Calculated properties

Q: What does rev-vdW-DF2 give for Ti(CH2)(CH3)(ads) → Ti(CH3)(ads) + CH2(ads) on C54-phase TiSi2(111) with Si termination?
A: The Ti-C distance in the transition state (breaking bond) is 2.92 Å, the magnitude of the transition state's imaginary frequency (rigid slab) is 97 cm-1, the net Bader charge on the adsorbate in the transition state is -0.16 e and the zero-point correction to the forward barrier is -0.03 eV.

Task: estimate the rev-vdW-DF2 result for the elementary step Ti(C2H5)(CH3)Cl2* + * → Ti(CH3)Cl2* + C2H5* on Al-terminated Al3Ti(110).
Answer: Ti-C distance in the transition state (breaking bond) 3.79 Å, magnitude of the transition state's imaginary frequency (rigid slab) 86 cm-1, net Bader charge on the adsorbate in the transition state -1.83 e and zero-point correction to the forward barrier -0.07 eV

Q: What does rev-vdW-DF2 give for the reaction Ti(C2H5)F3* + H* → TiF3* + C2H6* on Al-terminated γ-TiAl(110) (remark: a much lower path may exist)?
A: The Ti-C distance in the transition state (breaking bond) is 2.26 Å, the C-H distance in the transition state (forming bond) is 1.58 Å, the magnitude of the transition state's imaginary frequency (rigid slab) is 739 cm-1, the net Bader charge on the adsorbate in the transition state is -1.79 e and the zero-point correction to the forward barrier is -0.04 eV.